Sr2Ca2GeTe2(001) surface (No. 43) was studied in r2SCAN+rVV10, where its surface energy equals 0.7 J/m2. MgZn2O3(11-20) surface (No. 186) was studied in r²SCAN, where its surface energy equals 1.3 J/m2. Within r²SCAN, the (201) surface of Ba2Cd3O5 (C2/m) is found to have a surface energy of 0.8 J/m2. Pb4Nb3Se6(0001) surface (No. 157) was studied in r2SCAN+rVV10, where its surface energy equals 0.2 J/m2. Within GGA-PBEsol, Ta2C(0001) surface (No. 186) is found to have a surface energy of 2.9 J/m2. The (11-20) surface of NiCo3Sn6Te6 (R-3) was studied in r²SCAN, where its surface energy equals 0.7 J/m2. Mg6Zn5In2Sb2O18F2(100) surface (No. 82) was studied in r²SCAN, where its surface energy equals 1.5 J/m2. The (001) surface of AcNi2B2 (I4/mmm) (no spin) was studied in GGA-PBEsol, where its surface energy equals 1.5 J/m2. Within r2SCAN+rVV10, the (102) surface of SiI2 (Pnma) is found to have a surface energy of 0.1 J/m2. Within r²SCAN, Hf2TiGe2(201) surface (No. 127) is found to have a surface energy of 1.9 J/m2. Within GGA-PBEsol, the (111) surface of Zr4Ni3Ge (Pmm2) (no spin) is found to have a surface energy of 1.8 J/m2. The (0001) surface of InTi4N5 (R-3m) (another cut) was studied in r²SCAN, where its surface energy equals 0.7 J/m2. The (01-1) surface of SrNd2Ga2O7 (P1) was studied in r²SCAN, where its surface energy equals 1.3 J/m2. PtTlBi(111) surface (No. 216) was studied in r2SCAN+rVV10, where its surface energy equals 0.6 J/m2. Within r2SCAN+rVV10, BaY2S4(100) surface (No. 62) is found to have a surface energy of 0.8 J/m2. Within r2SCAN+rVV10, Ta3MoS6(0001) surface (No. 193) is found to have a surface energy of 1.1 J/m2.